Calculated properties

## CuAg2SbS4 (space group I-42m)
r²SCAN results
Δa/a (%) per 1% ΔV/V: 0.41
percent change in lattice parameter c per 1% change in volume: 0.19

## Ba3B2S6 (space group C2/c)
r²SCAN+rVV10 results
Δa/a (%) per 1% ΔV/V: 0.33
per cent change in b-axis length for a unit-cell volume change of 1 per cent: 0.30
percent change in lattice parameter c per 1% change in volume: 0.37

## α-BaZrP2O8
r²SCAN results
Δa/a (%) per 1% ΔV/V: 0.64
per cent change in b-axis length for a unit-cell volume change of 1 per cent: 0.08
percent change in lattice parameter c per 1% change in volume: 0.26

## Y3SbO7 (space group Cmcm)
r²SCAN results
Δa/a (%) per 1% ΔV/V: 0.41
per cent change in b-axis length for a unit-cell volume change of 1 per cent: 0.31
percent change in lattice parameter c per 1% change in volume: 0.28

## FeNiAs (space group Pm)
r²SCAN results
Δa/a (%) per 1% ΔV/V: 0.30
per cent change in b-axis length for a unit-cell volume change of 1 per cent: 0.34
percent change in lattice parameter c per 1% change in volume: 0.33

## orthorhombic GeS2 (space group Fdd2)
r²SCAN+rVV10 results
Δa/a (%) per 1% ΔV/V: 0.06
per cent change in b-axis length for a unit-cell volume change of 1 per cent: 0.19
percent change in lattice parameter c per 1% change in volume: 0.75

## chalcopyrite MgSiAs2
r²SCAN results
Δa/a (%) per 1% ΔV/V: 0.25
percent change in lattice parameter c per 1% change in volume: 0.49

## SrHCl (space group P4/nmm)
r²SCAN results
Δa/a (%) per 1% ΔV/V: 0.30
percent change in lattice parameter c per 1% change in volume: 0.41

## Ca3Al2O6 (calcium aluminum oxide) (space group I4/mmm)
r²SCAN results
Δa/a (%) per 1% ΔV/V: 0.31
percent change in lattice parameter c per 1% change in volume: 0.39

## VBr3 (vanadium bromide) (space group P-1)
r²SCAN+U+rVV10 results
Δa/a (%) per 1% ΔV/V: 0.21
per cent change in b-axis length for a unit-cell volume change of 1 per cent: 0.21
percent change in lattice parameter c per 1% change in volume: 0.48

## ferrobustamite (FeCa5Si6O18)
r²SCAN+U results
Δa/a (%) per 1% ΔV/V: 0.24
per cent change in b-axis length for a unit-cell volume change of 1 per cent: 0.37
percent change in lattice parameter c per 1% change in volume: 0.39

## LaNi2As2 (lanthanum nickel arsenide) (space group P4/nmm)
r²SCAN results
Δa/a (%) per 1% ΔV/V: 0.34
percent change in lattice parameter c per 1% change in volume: 0.32

## BaTi2O5 (space group C2/m)
r²SCAN results
Δa/a (%) per 1% ΔV/V: 0.23
per cent change in b-axis length for a unit-cell volume change of 1 per cent: 0.14
percent change in lattice parameter c per 1% change in volume: 0.62

## Sr3AlAs3 (strontium aluminum arsenide) (space group Cmce)
r²SCAN+rVV10 results
Δa/a (%) per 1% ΔV/V: 0.35
per cent change in b-axis length for a unit-cell volume change of 1 per cent: 0.36
percent change in lattice parameter c per 1% change in volume: 0.30

## SrGaGe (strontium gallium germanide) (space group P63/mmc)
r²SCAN results
Δa/a (%) per 1% ΔV/V: 0.24
percent change in lattice parameter c per 1% change in volume: 0.52

## SrSn4P6O24 (space group R-3)
r²SCAN results
Δa/a (%) per 1% ΔV/V: 0.47
percent change in lattice parameter c per 1% change in volume: 0.07